Simulation summary

Cu2 Hg1 O4 in I41/a, tetragonal / r²SCAN / shear modulus 43 GPa / Young's modulus 118 GPa
Ba6PtTi5O18 in P3m1 / HSE / calculated least direct gap 3.65 eV
anti-ThCr2Si2-type Gd2BiO2 / r²SCAN / density 8.85 g/cm³ / energy above competing phases -93 meV/atom / cohesive energy 6.07 eV/atom / states at Fermi level 0.13 per eV per atom
thortveitite-type In2Si2O7 (110) surface / band alignment in G0W0 (on r2SCAN's bands) / electron affinity by G0W0 3.71 eV / margin for making hydrogen at pH 7 by G0W0 0.32 eV / margin for making oxygen at pH 7 by G0W0 4.20 eV / limiting margin for splitting neutral water by G0W0 at the most stable face 0.32 eV